Crystal & Space group & Functional & Average volume per atom [A^3/atom] \\
\hline
tetragonal AcGe$_2$ & I4$_1$/amd & r²SCAN & 26.2 \\